Simulation summary

1. Ni5Al, (010) film, about 11 Å thick ({110} on the underlying cubic axes), with Co for the outermost Ni: GGA-PBEsol work function 4.47 eV